Calculated properties

| Compound | Space group | System | Method | Remark | E_form [eV] |
|---|---|---|---|---|---|
| HfCr3Ge2 | P63/mmc | neutral C interstitial, 36-atom cell, from the pure elements | r2SCAN meta-GGA | doubtful | 1.33 |
| Zr3TiNb3N8 | R-3m | neutral N vacancy (6-fold site), 30-atom cell, from the pure elements | r2SCAN+SOC | doubtful: it includes the strain energy of another functional's geometry | 2.82 |
| In6Se3S2 | C2/m | neutral Se vacancy (6-fold site), 33-atom cell, from the pure elements | DFT (PBEsol) | - | 1.82 |
| WMo3Ge5Si3 | P4mm | neutral Si-on-Mo antisite (next to 9 Ge and 1 Si), 48-atom cell, from the pure elements | PET-OMat-S (machine-learned potential) | - | 3.80 |
| VRuMo2O10 | P4 | neutral O vacancy (next to 1 V), 28-atom cell, from the pure elements | OFR2 | doubtful: it includes the strain energy of another functional's geometry | 3.26 |
| Ti6IrGe2 | P-62m | neutral Ti vacancy (13-fold site), 27-atom cell, from the pure elements | r2SCAN meta-GGA | - | 2.95 |
| VTiTaC3 | P3m1 | neutral C vacancy (next to 3 Ta and 3 Ti), 24-atom cell, from the pure elements | r2SCAN meta-GGA | - | 1.15 |
| Sn4GeSi3 | Amm2 | neutral F interstitial, 32-atom cell, from the pure elements | DFT (PBEsol) | - | -2.36 |
| Pt4SSe5Te2 | P1 | neutral S-on-Pt antisite (site 4 of 4), 24-atom cell, from the pure elements | rev-vdW-DF2 | doubtful: it includes the strain energy of another functional's geometry | 1.74 |
| GaAlAs2 | Pm | neutral Ga vacancy (site 3 of 3), 48-atom cell, from the pure elements | DFT (PBEsol) | - | 3.58 |
| SrAg3Al2 | Cmcm | neutral Ag vacancy (8-fold site), 24-atom cell, from the pure elements | r2SCAN+SOC | doubtful: it includes the strain energy of another functional's geometry | 0.98 |
| In2GaAlSb4 | P-4m2 | neutral Al vacancy, 32-atom cell, from the pure elements | PET-MAD-S 1.6 (machine-learned potential) | - | 2.51 |
| Ag3VSe4 | P-43m | neutral Se-on-Ag antisite, 32-atom cell, from the pure elements | DFT (PBEsol) | - | 1.48 |
| CoPbO6At | P312 | neutral O vacancy, 27-atom cell, from the pure elements | r2SCAN+rVV10 | doubtful: the cell isn't fully relaxed | 1.21 |
| Sr2Pt3AuAs4 | P-4m2 | neutral Sr-on-Au antisite, 40-atom cell, from the pure elements | DFT (PBEsol) | - | -0.22 |
| TiTaCo2Al4 | P4mm | neutral Ti vacancy, 32-atom cell, from the pure elements | DFT (PBEsol) | - | 2.99 |
| Ti4WIn3 | P4/mmm | neutral In vacancy (13-fold site), 32-atom cell, from the pure elements | r2SCAN+SOC | doubtful: it includes the strain energy of another functional's geometry | 1.92 |
| zinc metastannate | R32 | neutral Sn interstitial, 40-atom cell, from the pure elements | r2SCAN meta-GGA | doubtful | 6.26 |
| Ti3B2 | P4/mbm | neutral Ti vacancy (12-fold site), 30-atom cell, B-rich | AM05 | doubtful: it includes the strain energy of another functional's geometry | 1.25 |
| FePt4Ni3 | P4mm | neutral Fe-on-Pt antisite (next to 4 Fe, 4 Ni and 4 Pt), 32-atom cell, from the pure elements | TM | doubtful: it includes the strain energy of another functional's geometry | 0.17 |
| Hg3S2Se | Cm | neutral Hg vacancy (next to 2 S and 2 Se), 36-atom cell, from the pure elements | DFT-LDA | doubtful: it includes the strain energy of another functional's geometry | 2.61 |
| ZrNb2C3 | Immm | neutral N interstitial, 30-atom cell, from the pure elements | PET-MAD-S 1.6 (machine-learned potential) | - | 2.79 |
| YRh2Sn | P4/mmm | neutral Y-on-Sn antisite, 32-atom cell, from the pure elements | PET-OMat-S (machine-learned potential) | - | -0.21 |
| Mg2Ge3O8 | P63mc | neutral Li interstitial, 26-atom cell, from the pure elements | HSE06 hybrid DFT | doubtful: it includes the strain energy of another functional's geometry | 0.16 |
| PdAu7Ag4 | P-1 | neutral Pd-on-Ag antisite (next to 3 Ag, 8 Au and 1 Pd), 24-atom cell, from the pure elements | WC | doubtful: it includes the strain energy of another functional's geometry | -0.02 |
| SrRuIrGa2 | I-4m2 | neutral Ir-on-Ga antisite, 25-atom cell, from the pure elements | PET-OMat-S (machine-learned potential) | - | 1.16 |
| Ta2MoSe4Te2 | P3m1 | neutral Ta-on-Mo antisite, 36-atom cell, from the pure elements | HSE06 hybrid DFT | doubtful: it includes the strain energy of another functional's geometry | -0.26 |
| ZrFe6P4 | P-6m2 | neutral Fe vacancy (12-fold site), 33-atom cell, from the pure elements | HSE06 hybrid DFT | doubtful: it includes the strain energy of another functional's geometry | 0.36 |
| LaIr2Al3 | Cmcm | neutral Al interstitial, 24-atom cell, from the pure elements | PET-MAD-S 1.6 (machine-learned potential) | - | 1.97 |
| Na10SrSn12 | I-43m | neutral Na vacancy (16-fold site), 46-atom cell, from the pure elements | DFT (PBEsol) | - | 1.68 |
| InAlAsSb | P3m1 | neutral In-on-As antisite (next to 1 Al and 3 In), 32-atom cell, from the pure elements | LAK | doubtful: it includes the strain energy of another functional's geometry | 2.55 |
| Ag3Al5 | P1 | neutral Al vacancy (site 3 of 5), 32-atom cell, Ag-rich | r2SCAN meta-GGA | doubtful | 0.77 |